Simulation summary

Crystal, Symmetry, System, Method, Remark, Result
PdPtTe₂, P3̄m1, -1.2% strain applied along the [11̄00] axis, PET-OMAD-S (machine-learned potential), -, total energy per atom referenced to zero strain 0.629 meV atom⁻¹; uniaxial tensile stress (negative in compression) -0.717 GPa
zinc-blende HgSe, F4̄3m, (111)-plane biaxial strain: -1.2%, Stillinger-Weber (force field), -, total energy per atom referenced to zero strain 2.212 meV atom⁻¹; mean in-plane normal stress in the tension-positive convention -1.060 GPa
In₂GaAlP₄, Cm, (001)-plane biaxial strain: -2%, GFN1-xTB (tight binding), -, total energy per atom referenced to zero strain 6.774 meV atom⁻¹; mean in-plane normal stress in the tension-positive convention -2.324 GPa
delafossite CuInO2, R-3m, +1% biaxial strain in the (10-10) plane, DFT (LDA), -, total energy per atom referenced to zero strain 2.301 meV atom⁻¹; mean in-plane normal stress in the tension-positive convention 2.699 GPa
Ba₂SrTi₃O₉, Cm, (001)-plane biaxial strain: -1%, DFT (PBE), -, total energy per atom referenced to zero strain 2.457 meV atom⁻¹; mean in-plane normal stress in the tension-positive convention -2.811 GPa
Mg₂ZnO₃, P3̄m1, "-3% [0001] uniaxial strain, lateral dimensions fixed", DFT (PBEsol), -, total energy per atom referenced to zero strain 9.428 meV atom⁻¹; uniaxial tensile stress (negative in compression) -10.32 GPa
SnPbGe₂, P4̄m2, -2% strain applied along the [001] axis, DFT (PBE), doubtful: it includes the strain energy of another functional's geometry, total energy per atom referenced to zero strain 4.933 meV atom⁻¹
Cd2SeTe, R3m, +2.4% biaxial strain in the (0001) plane, DFT (PBE), -, total energy per atom referenced to zero strain 7.974 meV atom⁻¹; mean in-plane normal stress in the tension-positive convention 1.579 GPa
A15 Nb₃Al, Pm3̄n, "-3% biaxial strain in (001), no Poisson relaxation", CHGNet 0.3.0 (machine-learned potential), -, total energy per atom referenced to zero strain 47.73 meV atom⁻¹; mean in-plane normal stress in the tension-positive convention -15.77 GPa
HfTiS2Se2, -, "sheet, -0.8% biaxial strain in its plane", PET-OMat-S (machine-learned potential), -, total energy per atom referenced to zero strain 1.203 meV atom⁻¹; mean normal membrane stress (tension positive) -0.665 N/m
GeSn₂N₄, P2₁/m, +1.5% strain applied along the [001] axis, DFT (r2SCAN), -, total energy per atom referenced to zero strain 1.326 meV atom⁻¹; uniaxial tensile stress (negative in compression) 1.958 GPa
wurtzite AlP, P6₃mc, (0001)-plane biaxial strain: +1%, revPBE+D3(BJ), -, total energy per atom referenced to zero strain 2.377 meV atom⁻¹; mean in-plane normal stress in the tension-positive convention 1.941 GPa
Sn₂NBr, -, "two-dimensional crystal, uniaxial ΔL/L_0 = -0.8% along the in-plane direction orthogonal to a shortest lattice vector", DFT (PBE), -, total energy per atom referenced to zero strain 0.220 meV atom⁻¹; 2D uniaxial stress σ (positive in tension) -0.284 N/m
CrMoO₆, -, "two-dimensional crystal, -0.5% equibiaxial in-plane strain", PET-OMAD-S (machine-learned potential), -, total energy per atom referenced to zero strain 0.228 meV atom⁻¹; mean normal membrane stress (tension positive) -0.429 N/m
H3TeCCl3, P21/c, +2% uniaxial strain along [010], PET-MAD-S 1.6+D3(BJ) (machine-learned potential), -, total energy per atom referenced to zero strain 0.189 meV atom⁻¹; uniaxial tensile stress (negative in compression) 0.123 GPa
CaCuP, P6₃/mmc, (0001)-plane biaxial strain: +1.5%, PET-MAD-S 1.6 (machine-learned potential), -, total energy per atom referenced to zero strain 5.090 meV atom⁻¹; mean in-plane normal stress in the tension-positive convention 2.913 GPa
HfGeTi₂O₈, P2, (001)-plane biaxial strain: +2.4%, CHGNet 0.3.0+D3(BJ) (machine-learned potential), -, total energy per atom referenced to zero strain 11.03 meV atom⁻¹; mean in-plane normal stress in the tension-positive convention 6.139 GPa
Sn4S7Se, P3m1, +1.2% biaxial strain in the (0001) plane, DFT (LDA), doubtful: it includes the strain energy of another functional's geometry, total energy per atom referenced to zero strain 8.089 meV atom⁻¹
CsBa₂AsCl₂, P6̄m2, +1.5% strain applied along the [112̄0] axis, DFT (PBE), -, total energy per atom referenced to zero strain 0.712 meV atom⁻¹; uniaxial tensile stress (negative in compression) 0.411 GPa
Sc₇Cl₁₀, C2/m, (001)-plane biaxial strain: -1%, SevenNet-l3i5 (machine-learned potential), -, total energy per atom referenced to zero strain 0.701 meV atom⁻¹; mean in-plane normal stress in the tension-positive convention -0.425 GPa
ordered Sn₀.₂₅Ge₀.₃₇₅Si₀.₃₇₅, Pm, (001)-plane biaxial strain: +1.2%, PET-OMAD-S (machine-learned potential), -, total energy per atom referenced to zero strain 2.741 meV atom⁻¹; mean in-plane normal stress in the tension-positive convention 1.487 GPa
Ca3GeS, Imma, "-4.5% uniaxial strain along [010], other dimensions held", PET-OMat-S+D3(BJ) (machine-learned potential), -, total energy per atom referenced to zero strain 12.09 meV atom⁻¹; uniaxial tensile stress (negative in compression) -3.094 GPa
MoN, P6₃/mmc, +0.8% strain applied along the [0001] axis, MACE-MPA-0 (machine-learned potential), -, total energy per atom referenced to zero strain 1.444 meV atom⁻¹; uniaxial tensile stress (negative in compression) 5.792 GPa
ordered Hf₀.₇₅Zr₀.₂₅O₂, Amm2, +0.5% strain applied along the [001] axis, DFT (PBE), -, total energy per atom referenced to zero strain 0.155 meV atom⁻¹; uniaxial tensile stress (negative in compression) 1.257 GPa
ordered Ge₂.₅Si₀.₅N₄, I4̄, [100]–[001] shear strain: +2.25%, DFT (r2SCAN), -, total energy per atom referenced to zero strain 2.973 meV atom⁻¹; shear component of the stress tensor 3.861 GPa
L12 TiPt3, Pm-3m, "+1% biaxial strain in the (110) plane, other dimensions held", MEAM (force field), -, total energy per atom referenced to zero strain 5.208 meV atom⁻¹; mean in-plane normal stress in the tension-positive convention 5.288 GPa
PbCdSeTe, R3m, +1.6% strain applied along the [0001] axis, DFT (PBEsol), -, total energy per atom referenced to zero strain 0.985 meV atom⁻¹; uniaxial tensile stress (negative in compression) 0.725 GPa
Al5AsSb4, R3m, -2% biaxial strain in the (0001) plane, DFT (PBEsol), -, total energy per atom referenced to zero strain 8.738 meV atom⁻¹; mean in-plane normal stress in the tension-positive convention -2.531 GPa
MgHg2SeTe2, P3m1, +1.5% shear strain between [0001] and [11-20], DFT (PBE), -, total energy per atom referenced to zero strain 0.270 meV atom⁻¹; shear component of the stress tensor 0.171 GPa
cubic BaZrO₃, -, -0.8% strain applied along the [110] axis, SevenNet-0 (machine-learned potential), -, total energy per atom referenced to zero strain 0.661 meV atom⁻¹; uniaxial tensile stress (negative in compression) -1.721 GPa
MgZn₂O₃, Cm, (001)-plane biaxial strain: +0.75%, PET-OMAD-S (machine-learned potential), -, total energy per atom referenced to zero strain 0.698 meV atom⁻¹; mean in-plane normal stress in the tension-positive convention 1.250 GPa
Cu₃TaSe₂S₂, Cmm2, (001)-plane biaxial strain: +1%, DFT (PBEsol), -, total energy per atom referenced to zero strain 1.129 meV atom⁻¹; mean in-plane normal stress in the tension-positive convention 1.015 GPa